With HSE06 hybrid DFT, we obtain for a neutral Cu interstitial in YCu3P2 (P-1) (24-atom cell, from the pure elements) (remark: doubtful: it includes the strain energy of another functional's geometry) an E$_{form}$ of 2.6 eV. Calculations on the neutral Ag vacancy (V$_{\mathrm{Ag}}$) in Ag1 Pd2 W1 (P4/mmm) (32-atom cell, from the pure elements) with r²SCAN+SOC (remark: doubtful: it includes the strain energy of another functional's geometry) yield an E$_{form}$ of 1.2 eV. With HSE03, we obtain for Cr1 Mo1 Ta4 (P4/mmm) a density of states within about 0.2 eV of the Fermi energy of 0.922 states/eV per atom. Calculations on Pb substituting for B (Pb$_{\mathrm{B}}$) in c-boron nitride (1 in 27) with HSE06 hybrid DFT yield a calculated maximum bandgap in the neighbourhood of the Fermi energy of 3.866 eV, a calculated HOMO-LUMO gap of 0.635 eV, a net magnetic moment of the simulation cell (spin only) of 1 μ_B and a largest on-site spin moment of 0.170 μ_B. Experimentally, undoped BN (cubic, F-43m) has a band gap of 6.4 eV. Calculations on a (100) film of Ir2CoNi (about 7 Å thick) with HSE12 yield a density of states within about 0.2 eV of the Fermi energy of 0.252 states/eV per atom, a spin polarization near the Fermi level of 24.64 % and a largest on-site spin moment of 2.287 μ_B. Calculations on the (100) surface of K2CdSnS4 (I-42m) (15.4 Å film) with GGA-PBEsol yield a surface energy σ of 0.2 J m⁻². Calculations on the neutral S vacancy (V$_{\mathrm{S}}$) (site 1 of 2) in S1 Sn1 Te1 (R3m) (24-atom cell, from the pure elements) with PET-OMat-S (machine-learned potential) yield an E$_{form}$ of 0.8 eV. Calculations on AuCuIn (I4mm) with MS-PBEl yield a density of states within about 0.4 eV of the Fermi energy of 0.294 states/eV per atom.